BaAl2O(BO3)2 in R32 by PBEsol -> static permittivity 6.0
InGaSe2 in Pmn21 by r²SCAN+rVV10 -> static permittivity 16.2
V3B3C in Cmcm by time-dependent r²SCAN -> main peak of electron energy loss by TDDFT 25.4 eV
PbBOF3 in P21 by r2SCAN -> density 6.87 g/cm³, energy above competing phases 8 meV/atom, cohesive energy 5.13 eV/atom
Cs2MgMnBr6 in Fm-3m by LDA -> depth of absorption at 30.4 nm by TDDFT 93.9 nm, depth of absorption at 58.4 nm by TDDFT 14.6 nm, reflectance at 30.4 nm by TDDFT 0.39 %, reflectance at 58.4 nm by TDDFT 8.0 %, depth of absorption at 30.4 nm over that at 58.4 nm 6.4
Mg2ScTaN4 in I-4m2 by r2SCAN -> net moment 0.00 μB/atom
PrMgPdZn3 in R3m by PBEsol, quasi-harmonic to first order -> mean linear thermal expansion at 300 K by PBEsol 17.8 10⁻⁶/K, mean linear thermal expansion from 300 to 1000 K by PBEsol 18.4 10⁻⁶/K, mean Grüneisen parameter at 300 K by PBEsol 2.02, thermal pressure coefficient at 300 K by PBEsol 4.56 MPa/K
ScTi2N3 in P-3m1 by r2SCAN -> density 5.05 g/cm³, energy above competing phases 0 meV/atom, cohesive energy 6.65 eV/atom, states at Fermi level 0.33 per eV per atom